Computed values

Compound	Method	Remark	E_segr vs the solute in its ground-state site in bulk Ir (<0 = bound) [eV]
H diffusion along the Σ3 (111)[1-10] symmetric tilt grain boundary in fcc Ir	RPBE	the same calculation in r2SCAN missed its lab check	0.00